DFT results

Q: What does r2SCAN give for BaAg$_{2}$GaSn (space group P4/nmm)?
A: The formation energy is -0.3 eV/atom.

Q: What does r2SCAN give for the (100) facet of In$_{4}$AlN$_{5}$ (space group I$\bar{4}$m2) (6.9 Å thick) (remark: doubtful: the cells may differ in a second way, such as a distortion that only some of them made, so their differences needn't come from the stated change)?
A: The electron affinity is 4.6 eV.

Q: What does LDA give for Ga$_\text{Al}$ in Zr$_{6}$InAl (space group Pm$\bar{3}$) (site fraction 1/4) (remark: doubtful: it includes the strain energy of another functional's geometry)?
A: The substitution energy is -0.3 eV.

Q: What does r2SCAN give for a neutral Al vacancy (5-fold site) in Ba2Au2Al6Si3 (space group I4mm) (26-atom cell)?
A: The mean outward shift of the defect site's first shell of neighbours is -0.009 Å and the largest shift of a host atom is 0.184 Å.

Q: What does PBEsol give for Ir$_{4}$Rh (space group R$\bar{3}$m)?
A: The volume is 14 Å³/atom.

Q: What does MS1 give for Al$_\text{Si}$ in V$_{5}$RuSi$_{2}$ (space group P$\bar{4}$m2) (site fraction 1/8) (remark: doubtful: it includes the strain energy of another functional's geometry)?
A: The substitution energy is 0.8 eV.

Q: What does r2SCAN give for Pb$_\text{Ta}$ in L12 TaRh$_{3}$ (site fraction 1/8)?
A: The density of states within about 0.4 eV of the Fermi level is 0.610 states/eV per atom.

Q: What does MACE-MPA-0 (machine-learned potential) give for SrCa$_{5}$Se$_{6}$ (space group P$\bar{6}$2m)?
A: The formation energy is -1.9 eV/atom.

Q: What does EAM (force field) give for FeNi$_{4}$Pt$_{4}$ (space group I4/mmm)?
A: The elastic Debye temperature is 268.9 K.

Task: estimate the vdW-DF2 result for the (010) facet of Sc$_{3}$Rh (space group Pnma) (4.2 Å thick).
Answer: density of states within about 0.2 eV of the Fermi level 0.951 states/eV per atom

Q: What does MS-PBEl give for Mo6RhPb (space group Pm-3)?
A: The calculated band gap is 0.0 eV.

Task: estimate the r²SCAN+SOC result for the (100) facet of BaRhPtIn$_{2}$ (space group P4/nmm) (7.0 Å thick).
Answer: calculated band gap 0.0 eV